First-principles data

* AgGeBO4 (No. 82), n-type conduction: HSE06 with spin–orbit coupling 900 K Seebeck coefficient when doped to 1e+18 carriers per cubic centimeter -525 μV K⁻¹, 900 K Seebeck coefficient when doped to 1e+19 carriers per cubic centimeter -328 μV K⁻¹, 900 K Seebeck coefficient when doped to 1e+20 carriers per cubic centimeter -148 μV K⁻¹
* Te3Se4 (No. 12): r2SCAN with spin–orbit coupling (remark: The undoped crystal's own electrons and holes change the coefficient by 10 μV/K or more up to 10²¹ per cm³ at 300 K, up to 10²¹ at 600 K and up to 10²¹ at 900 K, and the second set's often at heavier doping and lower temperature too. Those values, of which some even have their sign reversed, hang on the overlap, and on giving electrons and holes the same relaxation time. r2SCAN can close a real gap. HSE06 gives these bands no gap) Seebeck coefficient at zero doping and T = 300 K 0 μV K⁻¹, Seebeck coefficient at zero doping and T = 600 K 4 μV K⁻¹, Seebeck coefficient at zero doping and T = 900 K 10 μV K⁻¹
* Ba2Bi (I4/mmm): DFT (r2SCAN) room-temperature resistivity 120.0 μΩ·cm
* Mg2Si2AsP3 (No. 5), n-type conduction: HSE06 with spin–orbit coupling 900 K Seebeck coefficient when doped to 1e+18 carriers per cubic centimeter -520 μV K⁻¹, 900 K Seebeck coefficient when doped to 1e+19 carriers per cubic centimeter -325 μV K⁻¹, 900 K Seebeck coefficient when doped to 1e+20 carriers per cubic centimeter -164 μV K⁻¹